PBEsol predicts that the Ag_Au defect in ZrAu (space group P4/mmm) (1 out of 16) has a substitution energy E_sub of 0.87 eV.